| compound | space group | functional | remark | result |
|---|---|---|---|---|
| CsMnO12P4 | P21, #4 | r2SCAN+U and HSE06 | signs depend on the cell's orientation | piezoelectric strain coefficient (d34) -7.2 pC/N; piezoelectric strain coefficient (d36) -7.2 pC/N |
| AsO4TlZn | P21, #4 | r²SCAN | signs depend on the cell's orientation | piezoelectric strain coefficient (d14) 0.0 pC/N; piezoelectric strain coefficient (d16) -8.3 pC/N; piezoelectric strain coefficient (d21) 6.2 pC/N; piezoelectric strain coefficient (d22) 6.1 pC/N; piezoelectric strain coefficient (d23) -10.4 pC/N; piezoelectric strain coefficient (d25) 1.6 pC/N |
| Al9BO19Si2 | Cm, #8 | r²SCAN | signs depend on the cell's orientation | piezoelectric strain coefficient (d31) -2.6 pC/N; piezoelectric strain coefficient (d32) 1.6 pC/N; piezoelectric strain coefficient (d33) -0.4 pC/N; piezoelectric strain coefficient (d35) -2.7 pC/N |
| KS4SiY | P21, #4 | r²SCAN | signs depend on the cell's orientation | piezoelectric strain coefficient (d14) -3.5 pC/N; piezoelectric strain coefficient (d16) -3.9 pC/N; piezoelectric strain coefficient (d21) 1.3 pC/N; piezoelectric strain coefficient (d22) 4.1 pC/N; piezoelectric strain coefficient (d23) -4.0 pC/N; piezoelectric strain coefficient (d25) -0.7 pC/N |
| F6GaInSi | P3m1, #156 | r²SCAN | signs depend on the cell's orientation | piezoelectric strain coefficient (d15) -22.0 pC/N; piezoelectric strain coefficient (d22) -29.3 pC/N; piezoelectric strain coefficient (d31) 14.5 pC/N; piezoelectric strain coefficient (d33) 18.5 pC/N |
| GaO6PtTa | P42nm, #102 | r²SCAN | signs depend on the cell's orientation | piezoelectric strain coefficient (d15) 0.4 pC/N; piezoelectric strain coefficient (d31) 0.4 pC/N; piezoelectric strain coefficient (d33) -1.4 pC/N |
| AuGeAs | C2 | r²SCAN | signs depend on the cell's orientation | piezoelectric strain coefficient (d14) -0.4 pC/N; piezoelectric strain coefficient (d16) 4.8 pC/N; piezoelectric strain coefficient (d21) -0.5 pC/N; piezoelectric strain coefficient (d22) 0.9 pC/N; piezoelectric strain coefficient (d23) -1.0 pC/N; piezoelectric strain coefficient (d25) -3.4 pC/N |
| BiGaHf2Pd2 | I-42d, #122 | r²SCAN | signs depend on the cell's orientation | piezoelectric strain coefficient (d14) -3.7 pC/N; piezoelectric strain coefficient (d36) -2.2 pC/N |
| GaNbNi | F-43m, #216 | r²SCAN | signs depend on the cell's orientation | piezoelectric strain coefficient (d14) 1.2 pC/N |
| Zr2Se3S3 | Pm | r2SCAN+rVV10 and r2SCAN | signs depend on the cell's orientation | piezoelectric strain coefficient (d11) 2.1 pC/N; piezoelectric strain coefficient (d12) -0.1 pC/N; piezoelectric strain coefficient (d13) -0.7 pC/N; piezoelectric strain coefficient (d15) 2.2 pC/N; piezoelectric strain coefficient (d24) 2.4 pC/N; piezoelectric strain coefficient (d26) -0.2 pC/N |
| AlGaInSb3 | Imm2, #44 | r2SCAN+rVV10 and r2SCAN | signs depend on the cell's orientation | piezoelectric strain coefficient (d15) -3.9 pC/N; piezoelectric strain coefficient (d24) 3.4 pC/N; piezoelectric strain coefficient (d31) -1.8 pC/N; piezoelectric strain coefficient (d32) 1.8 pC/N; piezoelectric strain coefficient (d33) 0.0 pC/N |
| aluminium orthophosphate | P21, #4 | r²SCAN | signs depend on the cell's orientation | piezoelectric strain coefficient (d14) -5.2 pC/N; piezoelectric strain coefficient (d16) -1.3 pC/N; piezoelectric strain coefficient (d21) -2.4 pC/N; piezoelectric strain coefficient (d22) 2.4 pC/N; piezoelectric strain coefficient (d23) -1.0 pC/N; piezoelectric strain coefficient (d25) 1.4 pC/N |
| SeTe2 | P63mc, #186 | r2SCAN+rVV10 and r2SCAN | signs depend on the cell's orientation | piezoelectric strain coefficient (d15) -148 pC/N; piezoelectric strain coefficient (d31) -1.5 pC/N; piezoelectric strain coefficient (d33) 16.6 pC/N |
| Ta2FePtSn2 | I-42d | r²SCAN | signs depend on the cell's orientation | piezoelectric strain coefficient (d14) 14.1 pC/N; piezoelectric strain coefficient (d36) 20.2 pC/N |
| AgCd2GaTe4 | I-42m, #121 | r2SCAN+rVV10 and r2SCAN | signs depend on the cell's orientation | piezoelectric strain coefficient (d14) -5.3 pC/N; piezoelectric strain coefficient (d36) -0.9 pC/N |
| Na2SiO3 | Cmc21 | r²SCAN | signs depend on the cell's orientation | piezoelectric strain coefficient (d15) 2.7 pC/N; piezoelectric strain coefficient (d24) 1.9 pC/N; piezoelectric strain coefficient (d31) 1.3 pC/N; piezoelectric strain coefficient (d32) 3.1 pC/N; piezoelectric strain coefficient (d33) -5.7 pC/N |
| BeCd4S5 | I-4, #82 | r²SCAN | signs depend on the cell's orientation | piezoelectric strain coefficient (d14) 6.9 pC/N; piezoelectric strain coefficient (d15) 4.6 pC/N; piezoelectric strain coefficient (d31) 2.6 pC/N; piezoelectric strain coefficient (d36) 6.3 pC/N |
| CoMnSiTi | F-43m, #216 | r²SCAN | signs depend on the cell's orientation | piezoelectric strain coefficient (d14) -4.7 pC/N |
| Cu2HgSiS4 | I-42m | r²SCAN | signs depend on the cell's orientation | piezoelectric strain coefficient (d14) -15.0 pC/N; piezoelectric strain coefficient (d36) -1.2 pC/N |
| Ca7FNbO17Si4 | Pc, #7 | r²SCAN | signs depend on the cell's orientation | piezoelectric strain coefficient (d11) -2.1 pC/N; piezoelectric strain coefficient (d12) 2.3 pC/N; piezoelectric strain coefficient (d13) -0.4 pC/N; piezoelectric strain coefficient (d15) 15.3 pC/N; piezoelectric strain coefficient (d24) 0.7 pC/N; piezoelectric strain coefficient (d26) 2.3 pC/N |
| La2MgO2Se2 | P-4m2, #115 | r²SCAN | signs depend on the cell's orientation | piezoelectric strain coefficient (d15) 9.5 pC/N; piezoelectric strain coefficient (d31) 1.2 pC/N |
| ZrCoBi | F-43m | r²SCAN | signs depend on the cell's orientation | piezoelectric strain coefficient (d14) -14.1 pC/N |
| SrCaMgAs2 | Cmc21 | r2SCAN+rVV10 and r2SCAN | signs depend on the cell's orientation | piezoelectric strain coefficient (d15) 1.4 pC/N; piezoelectric strain coefficient (d24) 7.0 pC/N; piezoelectric strain coefficient (d31) -0.1 pC/N; piezoelectric strain coefficient (d32) 15.7 pC/N; piezoelectric strain coefficient (d33) -25.9 pC/N |
| O8TeTi3 | P1, #1 | r²SCAN | signs depend on the cell's orientation | piezoelectric strain coefficient (d31) 3.0 pC/N; piezoelectric strain coefficient (d32) -5.0 pC/N; piezoelectric strain coefficient (d33) -1.9 pC/N; piezoelectric strain coefficient (d34) 6.5 pC/N; piezoelectric strain coefficient (d35) -2.2 pC/N; piezoelectric strain coefficient (d36) -1.0 pC/N |
| F8OW2 | P1, #1 | r2SCAN+U+rVV10 and HSE06 | signs depend on the cell's orientation | piezoelectric strain coefficient (d31) 3.4 pC/N; piezoelectric strain coefficient (d32) -4.9 pC/N; piezoelectric strain coefficient (d33) 0.4 pC/N; piezoelectric strain coefficient (d34) -3.7 pC/N; piezoelectric strain coefficient (d35) 0.9 pC/N; piezoelectric strain coefficient (d36) 8.7 pC/N |
| Ag2GaBS4 | I-4 | r²SCAN | signs depend on the cell's orientation | piezoelectric strain coefficient (d14) 20.6 pC/N; piezoelectric strain coefficient (d15) -1.9 pC/N; piezoelectric strain coefficient (d31) -2.9 pC/N; piezoelectric strain coefficient (d36) 0.6 pC/N |
| AlBaGaO4 | C2, #5 | r²SCAN | signs depend on the cell's orientation | piezoelectric strain coefficient (d14) -4.5 pC/N; piezoelectric strain coefficient (d16) -15.3 pC/N; piezoelectric strain coefficient (d21) 1.8 pC/N; piezoelectric strain coefficient (d22) -10.2 pC/N; piezoelectric strain coefficient (d23) 2.3 pC/N; piezoelectric strain coefficient (d25) -7.0 pC/N |
| MnInO3 | P63cm | r2SCAN+U and HSE06 | signs depend on the cell's orientation | piezoelectric strain coefficient (d15) 1.4 pC/N; piezoelectric strain coefficient (d31) 1.3 pC/N; piezoelectric strain coefficient (d33) -2.9 pC/N |
| Co2NbO9Sr3 | C2, #5 | r2SCAN+U and HSE06 | signs depend on the cell's orientation | piezoelectric strain coefficient (d14) -57.6 pC/N; piezoelectric strain coefficient (d16) -81.6 pC/N; piezoelectric strain coefficient (d21) -0.1 pC/N; piezoelectric strain coefficient (d22) -2.2 pC/N; piezoelectric strain coefficient (d23) 0.3 pC/N; piezoelectric strain coefficient (d25) 3.0 pC/N |
| AlCuSSe | Cc, #9 | r²SCAN | signs depend on the cell's orientation | piezoelectric strain coefficient (d31) -0.6 pC/N; piezoelectric strain coefficient (d32) 0.7 pC/N; piezoelectric strain coefficient (d33) 0.0 pC/N; piezoelectric strain coefficient (d35) 0.0 pC/N |
| lanthanum magnesium aluminate | P63mc, #186 | r²SCAN | signs depend on the cell's orientation | piezoelectric strain coefficient (d15) 0.8 pC/N; piezoelectric strain coefficient (d31) 0.5 pC/N; piezoelectric strain coefficient (d33) -2.5 pC/N |
| Ca2CrO7P | Cm, #8 | r2SCAN+U and HSE06 | signs depend on the cell's orientation | piezoelectric strain coefficient (d31) 1.4 pC/N; piezoelectric strain coefficient (d32) -2.5 pC/N; piezoelectric strain coefficient (d33) 0.7 pC/N; piezoelectric strain coefficient (d35) 0.2 pC/N |